Calculated properties

[r²SCAN+rVV10] bare RuAl (110) substrate, Br atom (in BrSi; bonded to Si) of reacted SiBr4 (split into BrSi (on Ru), 2 × Br (on Al and Ru) and Br (on Ru)), surface coverage 1.00 nm⁻² (remark: other products may be lower): d(Br–Si) = 2.21 angstrom, Δz above the uppermost heavy atom of the adsorbate-free surface = 4.0 angstrom
[r²SCAN+rVV10] clean NiSi(010) surface (indexed in Pnma with b as the shortest axis), Br atom (bonded to Si of the surface) of adsorbed atomic Br, surface coverage 0.89 nm⁻² (remark: the thin slab distorts; the surface is metastable, as it has a lower form): bond length between adsorbate Br and surface Si = 2.27 angstrom, Δz above the uppermost heavy atom of the adsorbate-free surface = 2.2 angstrom